Hf3RhFe2Al3 in P-62m
functional: MACE-MPA-0 (machine-learned potential)
C44: 90.14 GPa
Hill-averaged Poisson ratio: 0.317
aggregate compressional wave velocity VP: 4.591 km s⁻¹
vt (polycrystal): 2.377 km s⁻¹
Debye temperature derived from elastic moduli: 314.4 K

CaNi2GeSi in P4/nmm, on the lattice of CaPt2GeSi
functional: MACE-MPA-0 (machine-learned potential)
C44: 33.08 GPa
Hill-averaged Poisson ratio: 0.242
aggregate compressional wave velocity VP: 4.308 km s⁻¹
vt (polycrystal): 2.514 km s⁻¹
Debye temperature derived from elastic moduli: 313.9 K

sodium thiochromite in P-3m1
functional: r2SCAN meta-GGA
C44: 32.76 GPa
maximum atom-resolved spin moment: 2.933 μB
Hill-averaged Poisson ratio: 0.236
aggregate compressional wave velocity VP: 6.156 km s⁻¹
vt (polycrystal): 3.620 km s⁻¹
Debye temperature derived from elastic moduli: 456.0 K
experimental value: NaCrS2 (R-3m): ordered moment = 2.48 μB (for Cr, powder neutron diffraction)

Sc2In3AlN6 in P3m1
functional: SevenNet-l3i5 (machine-learned potential)
C44: 82.42 GPa
Hill-averaged Poisson ratio: 0.295
aggregate compressional wave velocity VP: 6.973 km s⁻¹
vt (polycrystal): 3.757 km s⁻¹
Debye temperature derived from elastic moduli: 548.3 K

CuRhF6 in P-31c
functional: MACE-MPA-0 (machine-learned potential)
C44: 23.15 GPa
Hill-averaged Poisson ratio: 0.225
aggregate compressional wave velocity VP: 3.799 km s⁻¹
vt (polycrystal): 2.263 km s⁻¹
Debye temperature derived from elastic moduli: 319.8 K

Ti6CuGa2 in P-62m
functional: MACE-MPA-0 (machine-learned potential)
C44: 58.46 GPa
Hill-averaged Poisson ratio: 0.338
aggregate compressional wave velocity VP: 5.433 km s⁻¹
vt (polycrystal): 2.689 km s⁻¹
Debye temperature derived from elastic moduli: 355.4 K

CdSiCl6 in R-3
functional: SevenNet-0+D3(BJ) (machine-learned potential)
C44: 11.14 GPa
Hill-averaged Poisson ratio: 0.303
aggregate compressional wave velocity VP: 3.778 km s⁻¹
vt (polycrystal): 2.008 km s⁻¹
Debye temperature derived from elastic moduli: 237.1 K

Cs2N3Br in P4/mbm
functional: SevenNet-0 (machine-learned potential)
C44: 4.30 GPa
Hill-averaged Poisson ratio: 0.264
aggregate compressional wave velocity VP: 2.313 km s⁻¹
vt (polycrystal): 1.310 km s⁻¹
Debye temperature derived from elastic moduli: 140.1 K

Cs2NaSbBr6 in Fm-3m
functional: DFT (PBEsol)
C44: 5.97 GPa
Hill-averaged Poisson ratio: 0.287
aggregate compressional wave velocity VP: 2.641 km s⁻¹
vt (polycrystal): 1.445 km s⁻¹
Debye temperature derived from elastic moduli: 145.6 K

Ga4SbAs3 in P6_3mc
functional: DFT (PBEsol)
C44: 30.89 GPa
Hill-averaged Poisson ratio: 0.249
Vickers hardness predicted by an empirical model: 5.729 GPa
aggregate compressional wave velocity VP: 4.589 km s⁻¹
vt (polycrystal): 2.653 km s⁻¹
Debye temperature derived from elastic moduli: 303.6 K

Ga7N6Sb in R3m
functional: SevenNet-0 (machine-learned potential)
C44: 14.88 GPa
Hill-averaged Poisson ratio: 0.337
aggregate compressional wave velocity VP: 4.829 km s⁻¹
vt (polycrystal): 2.396 km s⁻¹
Debye temperature derived from elastic moduli: 332.5 K

GaAl5P5N in P3m1
functional: PET-OMat-S (machine-learned potential)
C44: 40.16 GPa
Hill-averaged Poisson ratio: 0.291
Vickers hardness predicted by an empirical model: 6.397 GPa
aggregate compressional wave velocity VP: 7.303 km s⁻¹
vt (polycrystal): 3.962 km s⁻¹
Debye temperature derived from elastic moduli: 491.9 K